compound; symmetry; theory; remark; ballistic conductance per area (across the (111) plane) [×10¹⁵ S/m²]; ballistic conductance per area (mean over all planes) [×10¹⁵ S/m²]
Pt3Ge2; Cmcm; LAK; "not checked against measurements; the lattice has imaginary phonons at 295 K in one or more functionals"; 0.677; 0.578